First-principles data

| formula | space group | method | mean Bader charge (Ce) [e] | mean Bader charge (Ir) [e] | mean Bader charge (Be) [e] |
|---|---|---|---|---|---|
| Ce2Ir3Be | R-3m | r²SCAN | 1.34 | -1.39 | 1.48 |